compound, system, functional, remark, result
interstitially incorporated Hf in amorphous Cu50Zr50, "initially placed in the largest voids and relaxed, averaged over sites", DFT-r2SCAN, a learned potential made the glass, Bader charge of Hf at rest 0.61 e; Bader atomic volume of Hf in the relaxed resting position 18.8 Å^3; on-site magnetic moment of hafnium in its relaxed configuration 0 μB; first-neighbour distance of the Hf atom at its local energy minimum 2.62 angstrom
clean β-Si3N4(10-10) surface, "Hf atom (bonded to 4 N, and to N of the surface) of intact adsorbed Hf(NMe2)4, adsorbed at an areal density of 0.76/nm²", r²SCAN on r²SCAN+rVV10 geometries, "at best metastable, as a reacted form is lower; a bond of the surface opens", Q_Bader of Hf (ground state) 2.32 e